Computed values

Task: estimate the r²SCAN+rVV10 result for the reaction Ge-O + HBr → Ge-Br + H-O of one molecule with one Ge-O bond in amorphous GeO2 (at one 1.74 Å bond picked as typical, with the attacked Ge bonded to 4 O, and the leaving O to 2 Ge at an angle of 127° to the bond, with the molecule beside it, before it reacts) (remark: a learned potential made the glass).
Answer: Bader charge of the attacked Ge 2.51 e, Bader charge of the leaving O -1.25 e, Bader charge of the molecule's Br -0.13 e and Bader charge of the transferred H 0.15 e

Q: What does ωB97X-D3(BJ) give for the ligand redistribution SiHCl<sub>3</sub>(g) + SiH<sub>4</sub>(g) → SiH<sub>2</sub>Cl<sub>2</sub>(g) + SiH<sub>3</sub>Cl(g)?
A: The reaction entropy at 298 K and 1 bar is 18.9 J/(mol K) and the zero-point contribution to the reaction enthalpy is 3.7 kJ/mol.

Q: What does optB86b-vdW on r²SCAN geometries give for vacancy-mediated migration of rhodium in TaTiN<sub>2</sub> (I4<sub>1</sub>/amd, no. 141) (ordered-alloy cell, substitutional defect at N as a complex with a N monovacancy) (remark: not checked against measurements)?
A: The solute-vacancy binding energy (positive if they attract) is 0.54 eV.

Q: What does RPBE//rev-vdW-DF2 give for the dissociation of adsorbed CCCHCHO into adsorbed CCCHCO and H on Ir(100) (remark: not checked against measurements)?
A: The reaction energy (each species adsorbed separately) is -0.39 eV.

Task: estimate the RPBE + transition-state theory with a kT/h prefactor result for a regular La-O bond near the interface of amorphous La2O3 on amorphous SiO2 (0.1 Å into the amorphous SiO2 from interface 1, total charge 0, reaction: La-O + H2O → La-OH + H-O) (remark: one path at one site in one model; the bonds that change differ from those named; an end point may not be fully relaxed; not checked against measurements).
Answer: log10 of the zero-point-corrected forward rate per second (at 125 °C) -19.2 and log10 of the zero-point-corrected forward rate per second (at 400 °C) -5.8

Task: estimate the HISS result for interstitial H near the interface of amorphous HfO2 on amorphous In2O3 (0.9 Å into the amorphous In2O3 from interface 1, bonded to 1 O at charge +1, bonded to 1 In at charge -1, Fermi level at the VBM of amorphous In2O3, against H2 molecules) (remark: one site in one model; not checked against measurements).
Answer: formation energy (charge +1) -4.16 eV

Task: estimate the ωB97X-D3(BJ) result for the homogeneous gas reaction in which IrH(PF<sub>3</sub>)<sub>3</sub> oxidatively adds HI to afford IrH<sub>2</sub>I(PF<sub>3</sub>)<sub>3</sub>.
Answer: reaction entropy at 298 K and 1 bar -169.2 J/(mol K) and zero-point contribution to the reaction enthalpy 14.2 kJ/mol

Q: What does BEEF-vdW on rescaled rev-vdW-DF2 geometries give for subsurface F interstitial at the Si-terminated PtSi(011) surface (lattice parameters ordered b < a < c, 1.3 atoms nm⁻² F, minimum-energy site at most 2.37 Å deep) (remark: the same calculation in rev-vdW-DF2 missed its lab check on pure metals)?
A: The absorption energy (F taken from gaseous HF minus ½ H2, negative if exothermic) is 1.39 eV and the energy relative to F on the surface is 3.21 eV.

Task: estimate the r2SCAN result for Si diffusion along the Σ5(210)[001] symmetric tilt GB in bcc W (remark: this method missed its lab check; may depend on the cell's width).
Answer: segregation energy from its most stable site in bulk W (negative if bound) -2.29 eV

Q: What does HSE06 on r²SCAN geometries give for a Ga atom (bonded to 4 O; 2.85 Å from the defect) at interstitial H (charge +1; as a hydroxyl; nearest metals Ga at 2.4 Å, In at 2.8 Å, Ga at 2.8 Å, Ga at 3.0 Å and In at 3.1 Å) in a-In–Ga–Zn–O with cation ratio In:Ga:Zn = 1:4:1 (remark: such values missed their lab check; a learned potential made the glass; the sign means little, as η is near 1)?
A: The quadrupole coupling C_Q of ⁷¹Ga is 9.5 MHz.

Q: What does r²SCAN+rVV10 give for a C atom (bonded to 3 H and C; one of 3 alike) of intact adsorbed tBuNH2 on hydroxylated m-HfO<sub>2</sub>(-111) with terminal and bridging OH coverages of 2.3 and 2.3 nm⁻² (surface coverage 0.76 nm⁻²)?
A: The bond length C-H is 1.09 Å, the bond length C-C is 1.53 Å and the height above the adsorbate-free surface's top heavy atom is 2.9 Å.

Task: estimate the harmonic transition-state theory on optB88-vdW//rev-vdW-DF2 result for acac dissociation from adsorbed Al(acac)(CH<sub>3</sub>)<sub>2</sub> to Al(CH<sub>3</sub>)<sub>2</sub>* + acac* on Ni(111) (acac: acetylacetonate) (remark: the same calculation in rev-vdW-DF2 missed its lab check on barriers; a pose with a barely broken bond is lower; DFT didn't follow the whole path).
Answer: log10 of the forward rate constant in s⁻¹ (200 °C) 4.2, log10 of the forward rate constant in s⁻¹ (300 °C) 5.8 and log10 of the forward rate constant in s⁻¹ (400 °C) 7.0